Computed values

Ta₂Ru₂Ni₃Si₈ (No. 160) by DFT (PBEsol) => enthalpy of formation -0.35 eV per atom
Hg₂AsCl (No. 156) by PBE+D3(BJ) (remark: doubtful: it includes the strain energy of another functional's geometry) => enthalpy of formation -0.15 eV per atom
Ca4Ag2PbBi (R-3m) by DFT (PBE) => enthalpy of formation -0.56 eV per atom
CSi₅ (No. 156) by DFT (r2SCAN) => enthalpy of formation 0.26 eV per atom
Heusler LiAg2Sn (Fm-3m) by DFT (PBEsol) => enthalpy of formation -0.25 eV per atom
Bi₂ScAlO₆ (No. 123) by DFT (PBE) => enthalpy of formation -2.04 eV per atom
VRe3 (Cmmm) by DFT (PBE) => enthalpy of formation 0.01 eV per atom
Co₄TlGaO₇ (No. 194) by PBE+U => enthalpy of formation -1.43 eV per atom
PbSiS4 (P-4m2) by SevenNet-l3i5+D3(BJ) (machine-learned potential) => enthalpy of formation -0.24 eV per atom
ScNbO₄ (No. 65) by DFT (PBEsol) => enthalpy of formation -3.14 eV per atom
HfTiSe4 (Cmmm) by LAK (remark: doubtful: it includes the strain energy of another functional's geometry) => enthalpy of formation -1.17 eV per atom
FeTe2 (P-3m1) by MACE-MPA-0 (machine-learned potential) (remark: doubtful: it includes the strain energy of another functional's geometry) => enthalpy of formation -0.07 eV per atom [measured: FeTe2 (ε, Pnnm): formation enthalpy -17.3 kcal/mol (298 K)]
Hf₄S₃Se₃Te₂ (No. 6) by TPSS (remark: doubtful: it includes the strain energy of another functional's geometry) => enthalpy of formation -1.31 eV per atom
In2Ga2P3Sb (Cm) by DFT (LDA) => enthalpy of formation -0.21 eV per atom
PbAl₂SnO₆ (No. 121) by MACE-MPA-0 (machine-learned potential) => enthalpy of formation -2.10 eV per atom
GeSc₂Se₂Te₂ (No. 119) by DFT (PBE) => enthalpy of formation -0.95 eV per atom